Simulation summary

| crystal | case | functional | remark | shortest interfacial N-W bond, adsorbate N to substrate W [angstrom] |
|---|---|---|---|---|
| Ta(NMe2)5 adsorbed on bare W(110) | intact molecule, surface coverage 0.88 nm^-2 | rev-vdW-DF2 | partly dissociated, with a bond stretched by over 18%; at best metastable, as a reacted form is lower in r2SCAN+rVV10 | 2.20 |